First-principles data

| formula | space group | case | functional | remark | result |
|---|---|---|---|---|---|
| monoclinic gallium(III) oxide | - | carbon–germanium complex (C_O–Ge_Ga), charge 0, spin 1/2, on the Ga site with 4 O at a mean 1.84 Å and the O site with 3 Ga at a mean 1.87 Å, about C1 symmetry, nucleus: Ga with 1 C at 1.93 Å and 5 O at 1.97 to 2.20 Å, 1.93 Å from the atom with the most spin | HSE06 hybrid DFT | - | quadrupole coupling eQVzz/h of ⁶⁹Ga -53.1 MHz; field-gradient asymmetry η 0.38; net spin on the atom (in its Voronoi cell) 0.002 electrons; net s spin on the atom (in its PAW sphere) -0.010 electrons; net p spin on the atom (in its PAW sphere) -0.004 electrons; net d spin on the atom (in its PAW sphere) 0.007 electrons |
| ordered Hf0.5Zr0.5O2 | Pc | sulfur dopant on an oxygen site (S_O), polar orthorhombic phase, Hf and Zr in alternate (001) planes, charge +1, spin 1/2, on the O site with 2 Hf and 1 Zr at a mean 2.11 Å, about C1 symmetry | DD-PBE0 on HSE06 geometries | this charge is never the stable one | net spin on all the Hf atoms 0.00 electrons; net spin on all the O atoms 0.37 electrons; net spin on all the S atoms 0.64 electrons; net spin on all the Zr atoms -0.01 electrons |